Simulation summary

Task: estimate the r2SCAN+rVV10 result for the band of the antisymmetric Si-O stretch of O bonded to two Si (one mode per cell) at the reacting site after the step O-H* + SiMe3(NC4H8) → O-SiMe2(NC4H8)* + CH4 on amorphous SiO₂ with 4.1 OH/nm² (cell covering 1.5 square nanometres) (remark: such values missed their lab check in r2SCAN+rVV10; one small patch, and a learned potential made the glass; the product may have lower forms).
Answer: harmonic frequency 1133 cm⁻¹ and harmonic band position after H → D exchange 1138 cm⁻¹